Formula & Case & Theory & Remark & Result \\
\hline
Ta_3/θ-TaN(0001) with 1 ML NH occupying the next N sites & energetically lowest form found, including reactive binding to the surface & GGA-PBEsol & the same calculation in r2SCAN+rVV10 missed its lab check; it reacts with the surface, and a lower structure may well be missing; an idealized termination & island binding energy per atom with respect to well-separated adatoms (> 0 if bound) -0.09 eV; energy per atom relative to the bulk metal 0.07 eV; E_b/n relative to isolated gas-phase atoms (positive = bound) 8.86 eV \\
Cu_2 cluster on NH₂/H-terminated Si(100)-(2×1) (one NH₂ and one H per dimer, all NH₂ on the same side of the dimer row) & lowest-energy structure found, unreacted with the surface & rev-vdW-DF2 & the same calculation in r2SCAN+rVV10 missed its lab check; an atom lies within the surface; may include a change of the surface itself; includes the cost of raising sunken adatoms to the surface; a much lower form may have been missed; rests on an intact structure that is metastable against reacting with the surface & island binding energy per atom with respect to well-separated adatoms (> 0 if bound) 0.52 eV; E_(N−1) + E_1 − E_N (adsorbed clusters and isolated adatom) 1.04 eV \\
adsorbed molybdenum cluster of 4 atoms on single-layer MoS₂ & lowest-energy structure found, unreacted with the surface & GGA-PBEsol & the same calculation in r2SCAN+rVV10 missed its lab check; rests on an intact structure that is metastable against reacting with the surface & island binding energy per atom with respect to well-separated adatoms (> 0 if bound) 2.22 eV; E_(N−1) + E_1 − E_N (adsorbed clusters and isolated adatom) 3.61 eV; energy per atom relative to the bulk metal 2.92 eV; E_b/n relative to isolated gas-phase atoms (positive = bound) 4.20 eV; fragmentation energy into adsorbed clusters of 2 and 2 atoms 4.32 eV \\
5-atom Co nanocluster on Ru(0001) with O occupying 25% of the hcp hollows in a (2×2) superstructure & lowest-energy structure found, unreacted with the surface & r²SCAN+rVV10 & this method missed its lab check; rests on an intact structure that is metastable against reacting with the surface; the slab's magnetism may be an artefact & island binding energy per atom with respect to well-separated adatoms (> 0 if bound) 0.57 eV; E_b/n relative to isolated gas-phase atoms (positive = bound) 4.00 eV; fragmentation energy into adsorbed clusters of 3 and 2 atoms 0.46 eV \\
5-atom Ru cluster on TiN(111), with a full layer of O in the places of the next N, and H on one O in three & lowest-energy structure found, unreacted with the surface & GGA-PBEsol & the same calculation in r2SCAN+rVV10 missed its lab check; rests on an intact structure that is metastable against reacting with the surface; an idealized termination & island binding energy per atom with respect to well-separated adatoms (> 0 if bound) 1.80 eV; E_(N−1) + E_1 − E_N (adsorbed clusters and isolated adatom) 3.22 eV; energy per atom relative to the bulk metal 3.18 eV; E_b/n relative to isolated gas-phase atoms (positive = bound) 4.59 eV; fragmentation energy into adsorbed clusters of 3 and 2 atoms 5.07 eV \\
iridium cluster containing 3 atoms, supported on copper(100) & lowest-energy structure found, unreacted with the surface & RPBE & the same calculation in r2SCAN+rVV10 missed its lab check; rests on an intact structure that is metastable against reacting with the surface & island binding energy per atom with respect to well-separated adatoms (> 0 if bound) 0.76 eV; E_(N−1) + E_1 − E_N (adsorbed clusters and isolated adatom) 1.39 eV; energy per atom relative to the bulk metal 1.47 eV; E_b/n relative to isolated gas-phase atoms (positive = bound) 5.06 eV \\
Mo5 cluster on a (0001)-oriented α-Al₂O₃ substrate fluorinated to a surface density of 15.3 bridging F/nm² & lowest-energy structure found, unreacted with the surface & rev-vdW-DF2 & the same calculation in r2SCAN+rVV10 missed its lab check; rests on an intact structure that is metastable against reacting with the surface & island binding energy per atom with respect to well-separated adatoms (> 0 if bound) 3.17 eV; E_(N−1) + E_1 − E_N (adsorbed clusters and isolated adatom) 4.58 eV; energy per atom relative to the bulk metal 3.44 eV; E_b/n relative to isolated gas-phase atoms (positive = bound) 3.32 eV; fragmentation energy into adsorbed clusters of 3 and 2 atoms 4.49 eV \\
a 3-atom Cu cluster on W(110) & lowest form found, unreacted with the surface & RPBE & the same calculation in r2SCAN+rVV10 missed its lab check & island binding energy per atom with respect to well-separated adatoms (> 0 if bound) 0.10 eV; E_(N−1) + E_1 − E_N (adsorbed clusters and isolated adatom) 0.17 eV; energy per atom relative to the bulk metal -0.13 eV; E_b/n relative to isolated gas-phase atoms (positive = bound) 3.17 eV \\
Co_2 supported on bare W₂N(001) with the tetragonal β-Mo₂N structure & energetically lowest form found, including reactive binding to the surface & RPBE & the same calculation in r2SCAN+rVV10 missed its lab check; it reacts with the surface, and a lower structure may well be missing; the surface is metastable, as it has a lower form & island binding energy per atom with respect to well-separated adatoms (> 0 if bound) -0.08 eV; energy per atom relative to the bulk metal 0.02 eV; E_b/n relative to isolated gas-phase atoms (positive = bound) 4.33 eV \\
a 3-atom Mo cluster on bare MgO(100) & lowest form found, unreacted with the surface & r²SCAN+rVV10 & this method missed its lab check & island binding energy per atom with respect to well-separated adatoms (> 0 if bound) 1.66 eV; E_(N−1) + E_1 − E_N (adsorbed clusters and isolated adatom) 2.11 eV; energy per atom relative to the bulk metal 3.69 eV; E_b/n relative to isolated gas-phase atoms (positive = bound) 2.30 eV \\
aluminum cluster containing 5 atoms, supported on rhodium(111) & lowest-energy structure found, unreacted with the surface & RPBE & the same calculation in r2SCAN+rVV10 missed its lab check; a larger cell may hold a lower, longer shape & island binding energy per atom with respect to well-separated adatoms (> 0 if bound) 0.18 eV; E_(N−1) + E_1 − E_N (adsorbed clusters and isolated adatom) 0.31 eV; energy per atom relative to the bulk metal -0.98 eV; E_b/n relative to isolated gas-phase atoms (positive = bound) 4.14 eV; fragmentation energy into adsorbed clusters of 3 and 2 atoms 0.36 eV \\
Ag_2 cluster on α-cristobalite SiO₂(101) with 4.9 single silanols per nm² & lowest-energy structure found, unreacted with the surface & r²SCAN+rVV10 & this method missed its lab check & island binding energy per atom with respect to well-separated adatoms (> 0 if bound) 0.95 eV; E_(N−1) + E_1 − E_N (adsorbed clusters and isolated adatom) 1.90 eV; energy per atom relative to the bulk metal 1.81 eV; E_b/n relative to isolated gas-phase atoms (positive = bound) 1.36 eV \\
Ir_4 on clean IrO₂(110) & lowest-energy structure found, unreacted with the surface & GGA-PBEsol & the same calculation in r2SCAN+rVV10 missed its lab check; may include a change of the surface itself; the thin slab distorts & island binding energy per atom with respect to well-separated adatoms (> 0 if bound) 1.84 eV; E_(N−1) + E_1 − E_N (adsorbed clusters and isolated adatom) 3.14 eV; energy per atom relative to the bulk metal 1.81 eV; E_b/n relative to isolated gas-phase atoms (positive = bound) 6.57 eV; fragmentation energy into adsorbed clusters of 2 and 2 atoms 2.71 eV \\
cluster of 2 Rh atoms on the clean β-Si₃N₄(0001) surface & lowest-energy structure found, unreacted with the surface & rev-vdW-DF2 & the same calculation in r2SCAN+rVV10 missed its lab check; the surface is metastable, as it has a lower form & island binding energy per atom with respect to well-separated adatoms (> 0 if bound) 0.18 eV; E_(N−1) + E_1 − E_N (adsorbed clusters and isolated adatom) 0.36 eV; energy per atom relative to the bulk metal 0.60 eV; E_b/n relative to isolated gas-phase atoms (positive = bound) 5.51 eV \\
a 3-atom Bi cluster on monolayer WSe2 & lowest form found, unreacted with the surface & r²SCAN+rVV10 & this method missed its lab check & island binding energy per atom with respect to well-separated adatoms (> 0 if bound) 1.40 eV; E_(N−1) + E_1 − E_N (adsorbed clusters and isolated adatom) 2.15 eV; E_b/n relative to isolated gas-phase atoms (positive = bound) 1.69 eV \\
adsorbed tungsten cluster of 6 atoms on single-layer WS₂ & lowest-energy structure found, unreacted with the surface & rev-vdW-DF2 & the same calculation in r2SCAN+rVV10 missed its lab check & island binding energy per atom with respect to well-separated adatoms (> 0 if bound) 4.00 eV; energy per atom relative to the bulk metal 3.10 eV; E_b/n relative to isolated gas-phase atoms (positive = bound) 5.63 eV \\
a 5-atom Ru cluster on bare RuO2(110) & lowest form found, unreacted with the surface & RPBE & the same calculation in r2SCAN+rVV10 missed its lab check; the slab's magnetism may be an artefact & island binding energy per atom with respect to well-separated adatoms (> 0 if bound) 1.39 eV; E_(N−1) + E_1 − E_N (adsorbed clusters and isolated adatom) 1.78 eV; energy per atom relative to the bulk metal 1.57 eV; E_b/n relative to isolated gas-phase atoms (positive = bound) 4.41 eV \\
Ta_n cluster (n = 3) on a clean wurtzite ZnO(101̄0) slab & energetically lowest form found, including reactive binding to the surface & r²SCAN+rVV10 & this method missed its lab check; may include a change of the surface itself; it reacts with the surface, and a lower structure may well be missing & island binding energy per atom with respect to well-separated adatoms (> 0 if bound) 0.85 eV; energy per atom relative to the bulk metal -0.26 eV; E_b/n relative to isolated gas-phase atoms (positive = bound) 8.57 eV \\
adsorbed copper cluster of 2 atoms on single-layer MoTe₂ & lowest-energy structure found, unreacted with the surface & rev-vdW-DF2 & the same calculation in r2SCAN+rVV10 missed its lab check & island binding energy per atom with respect to well-separated adatoms (> 0 if bound) 0.40 eV; E_(N−1) + E_1 − E_N (adsorbed clusters and isolated adatom) 0.81 eV; energy per atom relative to the bulk metal 1.84 eV; E_b/n relative to isolated gas-phase atoms (positive = bound) 1.76 eV \\
titanium cluster containing 4 atoms, supported on cobalt(0001) & lowest-energy structure found, unreacted with the surface & r²SCAN+rVV10 & this method missed its lab check; its magnetic state differs between methods & island binding energy per atom with respect to well-separated adatoms (> 0 if bound) -0.15 eV; E_(N−1) + E_1 − E_N (adsorbed clusters and isolated adatom) -0.22 eV; energy per atom relative to the bulk metal 0.04 eV; E_b/n relative to isolated gas-phase atoms (positive = bound) 4.83 eV; fragmentation energy into adsorbed clusters of 2 and 2 atoms -0.01 eV \\
Ru_5 on clean ZrN(100) & lowest-energy structure found, unreacted with the surface & GGA-PBEsol & the same calculation in r2SCAN+rVV10 missed its lab check & island binding energy per atom with respect to well-separated adatoms (> 0 if bound) 0.81 eV; E_(N−1) + E_1 − E_N (adsorbed clusters and isolated adatom) 1.93 eV; energy per atom relative to the bulk metal 1.59 eV; E_b/n relative to isolated gas-phase atoms (positive = bound) 6.18 eV; fragmentation energy into adsorbed clusters of 3 and 2 atoms 1.73 eV \\
a 3-atom Ti cluster on bare AlN(10-10) & lowest form found, unreacted with the surface & r²SCAN+rVV10 & this method missed its lab check; its magnetic state differs between methods; the flat form isn't level & island binding energy per atom with respect to well-separated adatoms (> 0 if bound) 0.29 eV; energy per atom relative to the bulk metal 0.93 eV; E_b/n relative to isolated gas-phase atoms (positive = bound) 3.94 eV \\
a 2-atom Ru cluster on bare GaAs(110) & lowest form found, including any reaction with the surface & GGA-PBEsol & the same calculation in r2SCAN+rVV10 missed its lab check; an atom lies within the surface; it reacts with the surface, and a lower structure may well be missing & island binding energy per atom with respect to well-separated adatoms (> 0 if bound) 0.64 eV; energy per atom relative to the bulk metal 1.61 eV; E_b/n relative to isolated gas-phase atoms (positive = bound) 6.16 eV \\
a 2-atom Rh cluster on Ge(100)-(2×1), with one H on each dimer atom & lowest form found, including any reaction with the surface & HSE06+D3(BJ)//r²SCAN+rVV10 & the same calculation in r2SCAN+rVV10 missed its lab check; may include a change of the surface itself; it reacts with the surface, and a lower structure may well be missing & island binding energy per atom with respect to well-separated adatoms (> 0 if bound) 0.60 eV; E_b/n relative to isolated gas-phase atoms (positive = bound) 4.04 eV \\
cobalt cluster containing 4 atoms, supported on tantalum(110) & lowest-energy structure found, unreacted with the surface & RPBE & the same calculation in r2SCAN+rVV10 missed its lab check & island binding energy per atom with respect to well-separated adatoms (> 0 if bound) -0.06 eV; E_(N−1) + E_1 − E_N (adsorbed clusters and isolated adatom) 0.01 eV; energy per atom relative to the bulk metal 0.04 eV; E_b/n relative to isolated gas-phase atoms (positive = bound) 4.31 eV; fragmentation energy into adsorbed clusters of 2 and 2 atoms -0.02 eV \\